Simulation summary

PBEsol on HSE06 geometries gives a complex of a La atom occupying a Hf lattice site and an Y atom occupying a Hf lattice site in ferroelectric orthorhombic hafnia (charge -1, spin 1/2, about C1 symmetry, nucleus: La with 8 O at 2.29 to 3.08 Å, part of the defect, 2.29 Å from the atom with the most spin) (remark: this charge is never the stable one; the electron may be partly the host's own) a net spin on the atom (in its Voronoi cell) of 0.038 electrons.

hybrid DFT (HSE06) predicts that Co on Si's site in zinc-blende SiGe [F-43m] (an ordered alloy, charge 0, spin 1/2, about C3v symmetry, nucleus: Si with 4 Ge at 2.39 to 2.41 Å, 3.97 Å from the atom with the most spin, mean of 3 alike) (remark: may be spin-contaminated) has a net spin on the atom (in its Voronoi cell) of 0.008 electrons, a net s spin on the atom (in its PAW sphere) of 0.002 electrons, a net p spin on the atom (in its PAW sphere) of 0.004 electrons and a net d spin on the atom (in its PAW sphere) of -0.001 electrons.

DD-PBE0 on HSE06 geometries predicts that a complex of a Hf atom occupying an Al lattice site and a Si atom occupying an Al lattice site in theta-aluminum oxide (charge +1, spin 1/2, on the Al site with 4 O at a mean 1.77 Å and the Al site with 6 O at a mean 1.93 Å, about Cs symmetry, nucleus: Al with 6 O at 1.84 to 2.01 Å, 4.38 Å from the atom with the most spin) (remark: this charge is never the stable one; the isotropic part lacks core polarization) has an isotropic ²⁷Al hyperfine coupling a of 28.9 MHz and an axial ²⁷Al hyperfine coupling b (A∥ = a + 2b) of 1.42 MHz.

DFT (r2SCAN) predicts that vacancy-assisted Co migration in dinickel silicide (Ni2Si) [No. 62] (on Ni's site, paired with a vacancy of Ni, axes b < a < c) (remark: not checked against measurements; activation energies built on it missed their lab check) has a migration barrier (along [010]) of 1.27 eV, a upper bound on the migration barrier (within the (100) plane) of 1.52 eV, a upper bound on the migration barrier (in all three dimensions) of 1.79 eV and a top of the highest hop in which the guest moves (above the lowest guest-vacancy pair) of 1.27 eV.

r2SCAN+rVV10 predicts that a surface O atom (bonded to 2 H and Al; donating an H bond to Br, donating an H bond to O; 0.1 Å above the adsorbate-free surface's top heavy atom) beside reacted HBr (split into Br (with no bond to the surface) and H (on O)) on AlN(10-10), with one OH on each top Al and one H on each top N (coverage 1.08 per nm²) (remark: the surface is metastable, as it has a lower form; other products may be lower) has a shortest bond length O-H of 1.01 Å, a longest bond length O-H of 1.03 Å, a bond length O-Al of 1.82 Å, a hydrogen-bond length from H to its acceptor (donated to O) of 1.60 Å and a hydrogen-bond length from H to its acceptor (donated to Br) of 1.99 Å.

r2SCAN ΔSCF on r2SCAN+rVV10 geometries gives a surface As atom (bonded to 3 Ga, and to Ru of the adsorbate; 0.1 Å below the adsorbate-free surface's top heavy atom) beside intact adsorbed RuO4 on clean (110)-oriented GaAs surface (coverage 0.74 per nm²) (remark: its lab check passed, but had no case like this; partly dissociated, with a bond stretched by over 18%; its calibration, in a metal, may not carry over; a bond of the surface opens) a core-level As 3d5/2 binding energy (from the vacuum level of the adsorbate-free surface, calibrated to one measured line) of 46.17 eV.

DFT (r2SCAN) predicts that an In atom (with a share of the trapped electrons; neighbours O at 2.13, 2.14, 2.17 and 2.19 Å; nearest metal In at 2.72 Å; 1.77 Å from the defect) at an O vacancy (charge 0; the missing O was bonded to 3 In; nearest metals In at 1.8 Å, In at 2.0 Å, In at 2.5 Å, Zn at 3.4 Å and Ga at 3.5 Å) in amorphous oxide with a metal composition of In:Ga:Zn = 2:3:1 (remark: not checked against measurements; a learned potential made the glass; with the core hole its sign may differ) has an initial-state In 1s binding-energy shift (relative to its element's mean in the defect-free film) of 0.32 eV and an initial-state In 1s binding-energy shift (relative to the same atom without the defect) of 0.31 eV.

HSE06-D3(BJ)//r2SCAN+rVV10 gives a neutral Al atom on Ge's site in clean (001) surface of germanium with 2×1 periodicity (1.28 nm² cell) (remark: r2SCAN+rVV10 missed its lab check) a segregation energy from the ninth atomic layer to the second atomic layer (negative if favourable) of -0.03 eV.

r2SCAN on HSE06 geometries predicts that a complex of a N atom occupying an O lattice site and a N atom occupying an O lattice site in ordered Hf0.5Zr0.5O2 [No. 7] (polar orthorhombic phase, Hf and Zr in alternate (001) planes, charge +3, spin 1/2, on the O site with 2 Hf and 1 Zr at a mean 2.11 Å and the O site with 2 Hf and 2 Zr at a mean 2.19 Å, about C1 symmetry, nucleus: Zr with 5 O at 1.97 to 2.20 Å and 2 N at 2.26 to 2.42 Å, 2.42 Å from the atom with the most spin) (remark: the isotropic part is numerically unsure by about 3 MHz; the isotropic part lacks core polarization; in a test radical the isotropic part was over 25% off the all-electron value) has an isotropic ⁹¹Zr hyperfine coupling a of 15.8 MHz.

HISS predicts that an O vacancy near the a-Al2O3/monolayer-MoS2 interface (1.5 Å into the amorphous Al2O3 from interface 1, total charge +2, reaction: H in the O vacancy + H on a nearby anion → the vacancy + H2) (remark: one path at one site in one model; may include a change elsewhere in the stack; not checked against measurements) has a forward barrier of 1.61 eV.

transition-state theory with Eckart tunneling on ωB97M-V//ωB97X-D3(BJ) predicts that the gas-phase protolysis TaH2(CH3)Cl2 + H2 → TaH3Cl2 + CH4 (remark: this method missed its lab check on rates) has a log10 of the reaction probability per collision (100 °C, high-pressure limit) of -13.3, a log10 of the reaction probability per collision (200 °C, high-pressure limit) of -11.3, a log10 of the reaction probability per collision (300 °C, high-pressure limit) of -9.9 and a log10 of the reaction probability per collision (400 °C, high-pressure limit) of -9.0.

DD-PBE0 on HSE06 geometries gives Fe on Ga's site next to S on N's site in wurtzite GaN [P63mc] (charge 0, spin 2, about Cs symmetry, nucleus: Ga with 4 N at 1.91 to 1.97 Å, 3.23 Å from the atom with the most spin, mean of 2 alike) a quadrupole coupling eQVzz/h of ⁶⁹Ga of -10.4 MHz and a net spin on the atom (in its Voronoi cell) of 0.008 electrons.